LDA predicts that Al8CoHf2 in P4/mmm has a density of states within about 0.4 eV of the Fermi level of 0.381 states/eV per atom.
PBEsol predicts that neutral hydrogen at an interstitial site (H_i) in GaPd2Sr in P6_3/mmc (supercell of 32 atoms) has a density of states within about 0.4 eV of the Fermi level of 0.430 states/eV per atom.
HSE06 gives copper substituting for cobalt (Cu_Co) in CoIr7 in Fm-3m (on 1 of 4 sublattice sites) a density of states within about 0.4 eV of the Fermi level of 0.578 states/eV per atom, a spin polarisation near the Fermi level of -8.60 % and a largest spin moment on one atom of 2.465 μB.
r²SCAN gives a neutral silicon monovacancy (V_Si) (5-fold site) in Au2GdSi2 in P4/nmm (supercell of 30 atoms) a density of states within about 0.4 eV of the Fermi level of 0.347 states/eV per atom, a spin polarisation near the Fermi level of -2.04 %, a net spin moment of the cell of 42.77 μB and a largest spin moment on one atom of 6.829 μB.
HSE12s+SOC gives InWO4 in P2_1/c a density of states within about 0.4 eV of the Fermi level of 0.272 states/eV per atom.
HISS predicts that 6H-BaRuO3 in P63/mmc has a density of states within about 0.4 eV of the Fermi level of 0.197 states/eV per atom.
vdW-DF2 gives chlorine substituting for boron (Cl_B) in Ru6Hf2B in Fm-3m (on 1 of 4 sublattice sites) a density of states within about 0.4 eV of the Fermi level of 1.072 states/eV per atom.
r²SCAN predicts that W4MoGe5Si5 in P1 has a density of states within about 0.4 eV of the Fermi level of 0.151 states/eV per atom.
MS1 predicts that GaMg2Rh3 in P4/mmm has a density of states within about 0.4 eV of the Fermi level of 0.388 states/eV per atom.
HLE17 gives Mg3Ag7Ga2 in I4/mmm a density of states within about 0.4 eV of the Fermi level of 0.263 states/eV per atom.
PBEsol predicts that Ga substituting for Pt in L12 Pt3Ag in Pm-3m (16.7% Ga) has a density of states within about 0.4 eV of the Fermi level of 0.560 states/eV per atom.
HISS gives Ti2NbSr3O9 in P-3m1 a density of states within about 0.4 eV of the Fermi level of 0.165 states/eV per atom.
r²SCAN predicts that Hf substituting for V in VCo3 in Pm-3m (25% Hf) has a density of states within about 0.4 eV of the Fermi level of 0.917 states/eV per atom.
LDA gives Sn3La5Br in P6_3/mcm a density of states within about 0.4 eV of the Fermi level of 0.813 states/eV per atom.
r²SCAN gives Ti4Ag3Co in C222 a density of states within about 0.4 eV of the Fermi level of 1.149 states/eV per atom.
WC gives neutral hydrogen at an interstitial site (H_i) in AuYSi in Pnma (supercell of 24 atoms) a density of states within about 0.4 eV of the Fermi level of 0.408 states/eV per atom.
HSE06 gives zirconium substituting for niobium (Zr_Nb) in Nb4LaLi3O12 in Im-3 (on 1 of 8 sublattice sites) a density of states within about 0.4 eV of the Fermi level of 0.142 states/eV per atom.
r²SCAN gives a neutral Zn vacancy in VPd9Zn2 in P4/mmm (48-atom cell) a density of states within about 0.4 eV of the Fermi level of 0.880 states/eV per atom.
PBEsol predicts that a neutral Cr interstitial in CuInCrS4 in Imma (28-atom cell) has a density of states within about 0.4 eV of the Fermi level of 0.297 states/eV per atom, a spin polarisation near the Fermi level of 68.04 %, a net spin moment of the cell of 14 μB and a largest spin moment on one atom of 2.629 μB.
r2SCAN+rVV10 predicts that In3AgNi2 in Cmmm has a density of states within about 0.4 eV of the Fermi level of 0.435 states/eV per atom.
HSE06 gives cadmium substituting for indium (Cd_In) (next to 12 In) in AlIn7 in Fm-3m (on 1 of 28 sublattice sites) (remark: doubtful) a density of states within about 0.4 eV of the Fermi level of 0.525 states/eV per atom.
PBEsol predicts that a neutral Cr-on-Ti antisite (site 4 of 4) in Ti4Cr2C3N3 in P3m1 (48-atom cell) (remark: doubtful) has a density of states within about 0.4 eV of the Fermi level of 0.445 states/eV per atom, a spin polarisation near the Fermi level of 19.85 %, a net spin moment of the cell of 15.45 μB and a largest spin moment on one atom of 2.048 μB.
OFR2 predicts that Ge substituting for Pt in fluorite-type PtSn2 in Fm-3m (1 in 8) (remark: doubtful) has a density of states within about 0.4 eV of the Fermi level of 0.457 states/eV per atom.
HSEsol predicts that sulfur substituting for carbon (S_C) (6-fold site) in VNb2CN2 in P3m1 (on 1 of 8 sublattice sites) has a density of states within about 0.4 eV of the Fermi level of 0.284 states/eV per atom.
PBEsol gives GaCu2Zr in P6_3/mmc a density of states within about 0.4 eV of the Fermi level of 0.426 states/eV per atom.
r²SCAN predicts that Cu7Cr in Fm-3m has a density of states within about 0.4 eV of the Fermi level of 0.323 states/eV per atom, a spin polarisation near the Fermi level of -9.49 % and a largest spin moment on one atom of 3.563 μB.
PBEsol gives Sr substituting for Y in Mg3La4Y in P4/mmm (1 in 4) a density of states within about 0.4 eV of the Fermi level of 1.179 states/eV per atom.
r²SCAN predicts that neutral silver on the magnesium site (Ag_Mg) (next to 4 Ag, 7 Mg and 3 Rh) in Ag2RhMg6 in P-3m1 (supercell of 36 atoms) has a density of states within about 0.4 eV of the Fermi level of 0.348 states/eV per atom.
r²SCAN predicts that neutral carbon at an interstitial site (C_i) in GaNi2Mg3 in Fd-3m (supercell of 24 atoms) has a density of states within about 0.4 eV of the Fermi level of 0.416 states/eV per atom.
r2SCAN+SOC predicts that Cd substituting for Sn (7-fold site) in Co3Sn7 in Im-3m (1 in 28) has a density of states within about 0.4 eV of the Fermi level of 0.402 states/eV per atom.
PBEsol predicts that Sc2LaO4 in I4_1/amd has a density of states within about 0.4 eV of the Fermi level of 0.399 states/eV per atom.
PBEsol predicts that D019 Mn3Ga in P63/mmc (remark: not the ground state) has a density of states within about 0.4 eV of the Fermi level of 1.365 states/eV per atom, a spin polarisation near the Fermi level of 47.73 % and a largest spin moment on one atom of 1.034 μB. When Mn3Ga (P63/mmc) is measured, the ordered moment is 2.4 μB (D0_19, for Mn).